At the CCSD(T)//ωB97X-D3(BJ) level, the gas-phase dissociative electron attachment e⁻ + SiMe2Cl → SiMeCl⁻ + CH3 (remark: not checked against measurements) shows a thermochemical onset at 0 K of 1.53 eV.